{"compound": "potassium gold selenide KAuSe", "space_group": "No. 51", "method": "r2SCAN+rVV10", "remark": "without LO-TO splitting", "top optical phonon [cm⁻¹]": 243}
{"compound": "betaII-trilithium vanadate", "method": "r2SCAN meta-GGA", "share of the lattice thermal conductivity that is tunnelling between modes at 300 K by the Boltzmann equation in r2SCAN [%]": 2, "ratio of the best direction's lattice thermal conductivity to the worst's at 300 K by the Boltzmann equation in r2SCAN": 1.52, "lattice thermal conductivity in its worst direction at 300 K by the Boltzmann equation in r2SCAN [W/(m K)]": 12.70, "mean width of the phonons, as a share of their frequency, at 300 K by the Boltzmann equation in r2SCAN [%]": 1.2, "lattice thermal conductivity in its best direction at 300 K by the Boltzmann equation in r2SCAN [W/(m K)]": 19.37, "free path beyond which half of the heat is carried at 300 K by the Boltzmann equation in r2SCAN [nm]": 46.3}
{"compound": "NbOCl3·H2O", "space_group": "No. 1", "method": "HSE06 hybrid DFT", "calculated band gap [eV]": 4.12}
{"compound": "SrYInTe3", "space_group": "C2/m", "method": "HSE06 hybrid DFT", "energy of formation [eV per atom]": -1.39}